PBE gives Sb_Al^{0} in ordered In0.5Al0.5Sb (space group R3m, no. 160) (relative to the pure elements, supercell of 28 atoms) (remark: doubtful: it includes the strain energy of another functional's geometry) a formation energy of 1.55 eV. PBE predicts that V_Au^{0} (next to 4 Au and 8 Pt) in Pt5Au3 (space group I4/mmm, no. 139) (simulation box of 32 atoms) (remark: doubtful) has a density of states within about 0.4 eV of the Fermi level of 0.993 states/eV per atom. B3LYP gives rhombohedral Al4C3 a computed smallest direct gap of 3.603 eV. PBE predicts that a PbSnTe2(010) slab (space group C2/m, no. 12) (slab thickness = 6.9 Å) has a work function of 4.35 eV.